Simulation summary

Q: What does DFT (PBEsol) give for the band of the antisymmetric Si-O stretch of O bonded to two Si (one mode per cell) at the reacting site before the step O-SiMe3* + SiCl4 → O-SiCl3* + SiMe3Cl (earlier: SiMe3(NMe2) binds at O-H and loses NMe2 as HNMe2) on low-cristobalite SiO$_2$(101) (single-silanol coverage: 4.9 nm⁻²) (cell covering 1.6 square nanometres) (remark: such values missed their lab check in r2SCAN+rVV10)?
A: The ω$_{harm}$ is 1056 cm^-1.